Relaxed structures from a DFT study of the reaction Co(CO)4* → Co(CO)3* + CO* on Co/Si-terminated CoSi(100) precovered with 3.4 CO per nm²

They can include metastable forms and reference structures, such as a clean host or a free molecule. Learned potentials proposed many of the starting structures, and made any amorphous part.

A slab (C4Co48O4Si48), relaxed in rev-vdW-DF2 with the first 48 atoms held:
104
Lattice="12.4992 0 0 -3.1248 9.3744 0 0 0 25" pbc="T T F"
Co 0 2.219 6
Co 6.25 2.219 6
Co 3.125 5.344 6
Co 9.374 5.344 6
Co 0 8.469 6
Co 6.25 8.469 6
Si 0.983 0 6.055
Si 7.232 0 6.055
Si 4.107 3.125 6.055
Si 10.357 3.125 6.055
Si 0.983 6.25 6.055
Si 7.232 6.25 6.055
Si 4.687 0.58 6.874
Si 10.937 0.58 6.874
Co 2.468 1.562 6.929
Co 8.718 1.562 6.929
Si 1.562 3.704 6.874
Si 7.812 3.704 6.874
Co -0.657 4.687 6.929
Co 5.593 4.687 6.929
Si -1.562 6.829 6.874
Si 4.687 6.829 6.874
Co 2.468 7.812 6.929
Co 8.718 7.812 6.929
Co 4.687 2.468 8.21
Co 10.937 2.468 8.21
Co 1.562 5.593 8.21
Co 7.812 5.593 8.21
Co -1.562 8.718 8.21
Co 4.687 8.718 8.21
Si 0.58 1.562 8.264
Si 6.829 1.562 8.264
Si 3.704 4.687 8.264
Si 9.954 4.687 8.264
Si 0.58 7.812 8.264
Si 6.829 7.812 8.264
Co 5.344 0 9.139
Co 11.594 0 9.139
Si 3.125 0.983 9.084
Si 9.374 0.983 9.084
Co 2.219 3.125 9.139
Co 8.469 3.125 9.139
Si 0 4.107 9.084
Si 6.25 4.107 9.084
Co -0.906 6.25 9.139
Co 5.344 6.25 9.139
Si 3.125 7.232 9.084
Si 9.374 7.232 9.084
Co 0.012 2.21 10.412
Co 6.261 2.21 10.413
Co 3.138 5.354 10.432
Co 9.387 5.355 10.432
Co 0.013 8.471 10.423
Co 6.262 8.471 10.423
Si 0.987 0.001 10.498
Si 7.236 0.002 10.498
Si 4.108 3.128 10.484
Si 10.357 3.128 10.484
Si 0.987 6.256 10.498
Si 7.236 6.256 10.498
Si 4.705 0.569 11.293
Si 10.954 0.569 11.293
Co 2.465 1.57 11.338
Co 8.714 1.57 11.338
Si 1.569 3.694 11.302
Si 7.819 3.694 11.302
Co -0.646 4.654 11.294
Co 5.604 4.654 11.294
Si -1.548 6.811 11.303
Si 4.702 6.811 11.304
Co 2.469 7.816 11.365
Co 8.719 7.816 11.365
Co 4.736 2.453 12.592
Co 10.985 2.454 12.591
Co 1.593 5.573 12.613
Co 7.843 5.574 12.613
Co -1.507 8.715 12.615
Co 4.743 8.715 12.615
Si 0.597 1.516 12.864
Si 6.847 1.515 12.867
Si 3.726 4.634 12.867
Si 9.975 4.635 12.865
Si 0.611 7.751 12.881
Si 6.86 7.751 12.882
Si 3.208 0.898 13.427
Si 9.458 0.899 13.427
Si 0.058 4.046 13.432
Si 6.308 4.045 13.433
Co -0.923 6.168 13.416
Co 5.327 6.168 13.416
Si 3.228 7.139 13.472
Si 9.477 7.14 13.473
Co 2.244 2.991 13.559
Co 8.495 2.993 13.559
Co 2.237 9.264 13.558
Co 8.487 9.266 13.558
C 11.703 0.004 15.307
C 2.326 3.13 15.306
C 8.589 3.139 15.304
C 2.32 9.366 15.309
O 5.507 0.085 16.458
O 11.77 0.107 16.456
O 2.383 3.23 16.455
O 8.656 3.246 16.452
